Compound, Space group, Case, Method, Remark, Reduction of the lattice thermal conductivity at 300 K [%], Added thermal resistivity at 300 K [m K/kW]
cubic GaAs, -, "substitutional Sc impurity at the Ga site (ScGa), neutral, 1e20 defects/cm³", PBEsol (partly with r2SCAN force constants) + T-matrix and Boltzmann transport, "the same calculation in r2SCAN missed its lab check; from a small supercell, whose images affect the defect strongly", 43, 21
4H-SiC, -, "substitutional Ti impurity at the C site (TiC), 4H polytype, hexagonal (h) C site, charge +2, Ti relaxed off the site, like an interstitial beside a vacancy, no free-carrier scattering, 1e20 defects/cm³, averaged over directions", PBEsol (partly with r2SCAN force constants) + T-matrix and Boltzmann transport, "the same calculation in r2SCAN missed its lab check on dopants that give free carriers; the defect's scattering is probably a little low; from a small supercell, whose images affect the defect strongly", 66, 4.6
wurtzite BeO, -, "beryllium vacancies, charge -2, no free-carrier scattering, 1e20 defects/cm³, averaged over directions", r2SCAN + T-matrix and Boltzmann transport, this method missed its lab check on dopants that give free carriers; the defect's scattering is probably a little low; a lower structure may have been missed; this charge state may not be the stable one, 50, 2.8
bixbyite In2O3, -, "substitutional F impurity at the O site (FO), charge +1, no free-carrier scattering, 1e20 defects/cm³", HSE06 (partly with r2SCAN force constants) + T-matrix and Boltzmann transport, the same calculation in r2SCAN missed its lab check on dopants that give free carriers; the defect's scattering is probably a little low; the change in the bonds probably reaches beyond the atoms calculated, 2.7, 2.2
BN, F-43m, "O interstitial defect (O_i), charge +1, 1 unpaired electron, no free-carrier scattering, 1e20 defects/cm³", PBEsol (partly with r2SCAN force constants) + T-matrix and Boltzmann transport, "the same calculation in r2SCAN missed its lab check on dopants that give free carriers; the defect's scattering is probably a little low; leaves out scattering by the defect's spin or reorientation; from a small supercell, whose images affect the defect strongly", 48, 1.1
B4 ZnO, -, "substitutional Ti impurity at the Zn site (TiZn), charge +2, no free-carrier scattering, 1e20 defects/cm³, averaged over directions", PBEsol (partly with r2SCAN force constants) + T-matrix and Boltzmann transport, the same calculation in r2SCAN missed its lab check on dopants that give free carriers; the defect's scattering is probably a little low, 23, 6.3
zincblende Ge0.5Si0.5, -, "substitutional W impurity at the Si site (WSi), ordered model, neutral, 2 unpaired electrons, 1e20 defects/cm³", HSE06 (partly with r2SCAN force constants) + T-matrix and Boltzmann transport, "the same calculation in r2SCAN missed its lab check; leaves out scattering by the defect's spin or reorientation; from a small supercell, whose images affect the defect strongly; the real, disordered material conducts heat much less well", 72, 19
monoclinic HfO2, P21/c, "substitutional Na impurity at the Hf site (NaHf), charge -3, no free-carrier scattering, 1e20 defects/cm³, averaged over directions", HSE06 (partly with r2SCAN force constants) + T-matrix and Boltzmann transport, the same calculation in r2SCAN missed its lab check on dopants that give free carriers; the defect's scattering is probably a little low; the host's anharmonic force constants fit less well than usual, 20, 20
rocksalt MgO, -, "substitutional Se impurity at the O site (SeO), neutral, 1e20 defects/cm³", HSE06 (partly with r2SCAN force constants) + T-matrix and Boltzmann transport, the same calculation in r2SCAN missed its lab check, 31, 8.1
cubic InAs, F-43m, "H interstitial defect (H_i), charge +1, no free-carrier scattering, 1e20 defects/cm³", PBEsol (partly with r2SCAN force constants) + T-matrix and Boltzmann transport, "the same calculation in r2SCAN missed its lab check on dopants that give free carriers; the defect's scattering is probably a little low; the host's gap nearly or wholly closes in this functional; rough, as an atom is too loosely held to be harmonic", 51, 49
wurtzite InN, P63mc, "substitutional Zn impurity at the In site (ZnIn), charge -1, no free-carrier scattering, 1e20 defects/cm³, averaged over directions", HSE06 (partly with r2SCAN force constants) + T-matrix and Boltzmann transport, the same calculation in r2SCAN missed its lab check on dopants that give free carriers; the defect's scattering is probably a little low, 26, 2.7
wurtzite GaN, P63mc, "O interstitial defect (O_i), neutral, 1e20 defects/cm³, averaged over directions", r2SCAN + T-matrix and Boltzmann transport, "this method missed its lab check; rough, as an atom is too loosely held to be harmonic", 59, 6.0